Computed values

Q: What does GW (G0W0@PBE) give for SnO<sub>2</sub> in #154?
A: The computed band-gap energy is 3.21 eV.
As measured, SnO2 (P42/mnm) has a band gap of 3.6 eV (bulk).

Task: estimate the rev-vdW-DF2 result for ordered W<sub>0.75</sub>Mo<sub>0.25</sub>SSe in #25 (at 0.5 GPa).
Answer: length of lattice vector a 3.229 Å, lattice constant b 12.62 Å, unit cell dimension c 5.594 Å, calculated density 7.951 g/cc, average nearest-neighbor distance ⟨d<sub>NN</sub>⟩ 2.478 Å and shortest S–neighbor distance in the first coordination shell 2.419 Å

Q: What does GFN1-xTB (tight binding) give for anatase TiO<sub>2</sub> in #141 (-0.75% uniaxial strain along [001])?
A: The energy difference ΔE with respect to the unstrained lattice is 0.126 meV/atom and the tension-positive uniaxial stress is -0.540 GPa.

Task: estimate the revPBE result for CaLu<sub>2</sub>CrO<sub>6</sub> in #148.
Answer: electronic density of states near the Fermi level (within about 0.2 eV) 0.539 states/eV per atom, spin polarisation near the Fermi level 100 % and maximum site-projected spin moment 1.954 Bohr magnetons

Q: What does MACE-MPA-0 (machine-learned potential) give for ordered ZnS<sub>0.6</sub>Se<sub>0.4</sub> in #160 (+1.5% biaxial strain in the (10-10) plane)?
A: The cell volume per atom is 22.0 Å³/atom.

Task: estimate the LDA result for AlCl3 in R-3 (remark: doubtful).
Answer: effective mass of electrons 0.47 m_0

Task: estimate the PBE+D3(BJ) result for LaBi<sub>2</sub> in #64.
Answer: cell volume per atom 32.5 Å³/atom

Q: What does PBE give for ordered Mg<sub>0.5</sub>Zn<sub>0.5</sub>Al<sub>2</sub>O<sub>4</sub> in #8 (-1.5% biaxial strain in the (001) plane)?
A: The computed E<sub>g</sub> (direct) is 3.335 eV.